Computed values

When Sc4As3Se in Cmmm is calculated with a learned potential, quasi-harmonic to first order, on a structure that the potential relaxed and DFT didn't, the MLIP-predicted c-axis CTE at room temperature is 9.8 ppm/K.